According to RPBE, diffusion of As along the Σ11 (113)[11̄0] symmetric tilt GB in fcc Ir (remark: the same calculation in r2SCAN missed its lab check) has a migration barrier of the As_Ir–V_Ir complex in the [11̄0] direction of 1.68 eV.